Computed values

Q: What does PBEsol give for Ti2V10CrMo3 (Pmmm)?
A: The bulk modulus B is 203 GPa.

Task: estimate the TASK result for a (100)-oriented Ta2AlO6 surface (P42/mnm) (4.6 Å film) (remark: doubtful).
Answer: work function Φ 3.32 eV

Task: estimate the PET-OMAD-S (machine-learned potential) result for LuInTeSe (Cm).
Answer: average volume per atom 29.0 Å3/atom

Q: What does r2SCAN give for a carbon-on-nitrogen substitution in ScInN2 (P-4m2) (1 in 16) (remark: doubtful)?
A: The highest spin magnetic moment among all atomic sites is 0.599 μ_B.